First-principles data

formula & case & functional & remark & ΔE relative to on-surface F [eV] \\
\hline
subsurface interstitial F under the Si-terminated ZrSi2(021) surface & axes c < a < b, the most weakly bound atom of an adsorbed layer of 4.9 F atoms/nm² (3 per cell), with the others left on the surface, most stable site 2.58 to 5.16 Å deep & BEEF-vdW on rescaled rev-vdW-DF2 geometries & the same calculation in rev-vdW-DF2 missed its lab check on pure metals & 2.90 \\
subsurface F_i at the Si-terminated C49-TiSi$_2$(021) surface & axes a < c < b, the most weakly bound atom of an adsorbed layer of 4.9 F atoms/nm² (4 per cell), with the others left on the surface, most stable site 2.37 to 4.73 Å deep & RPBE on rescaled rev-vdW-DF2 geometries & the same calculation in rev-vdW-DF2 missed its lab check on pure metals; the real surface would probably be partly covered by its own adatoms & 4.23 \\
subsurface interstitial F under the Al-terminated NiAl(100) surface & the most weakly bound atom of an adsorbed layer of 10.6 F atoms/nm² (7 per cell), with the others left on the surface, most stable site 2.15 to 4.3 Å deep & rev-vdW-DF2 & this method missed its lab check on pure metals; reference state: metastable, as a structure with a displaced host atom lies lower & 4.16 \\
subsurface F_i beneath Si/Ti-terminated Ti$_5$Si$_3$(0001) & most stable subsurface site at depths of 2.15 to 4.3 Å, 2.1 F per nm² & RPBE on rescaled rev-vdW-DF2 geometries & the same calculation in rev-vdW-DF2 missed its lab check on pure metals; reference state: not fully relaxed & 1.44 \\
F absorbed interstitially beneath the Ru/Si mixed-terminated RuSi(110) surface (CsCl-type structure) & weakest-bound F at 9.6 atoms/nm² (7/cell), most stable site at 2.15–4.3 Å depth, others still adsorbed & RPBE on rescaled rev-vdW-DF2 geometries & the same calculation in rev-vdW-DF2 missed its lab check on pure metals; reference state: metastable, as a structure with another adatom moved lies lower & 3.61 \\
Al-terminated γ-TiAl(110) slab with F in a subsurface interstitial position & indices of the four-atom cell, the most weakly bound atom of an adsorbed layer of 4.4 F atoms/nm² (3 per cell), with the others left on the surface, most stable site up to 2.15 Å deep & rev-vdW-DF2 & this method missed its lab check on pure metals & 2.39 \\
subsurface interstitial F in stepped Ir(211) & 4 F* per cell, areal density 5.5 nm⁻², weakest-binding one moved to its minimum-energy site in the first 2.15 Å under the surface, other F* staying adsorbed & r2SCAN+rVV10 on rescaled rev-vdW-DF2 geometries & the same calculation in rev-vdW-DF2 missed its lab check on pure metals; a host atom moved far off its site; metastable, as a structure with a displaced host atom lies lower & 4.88 \\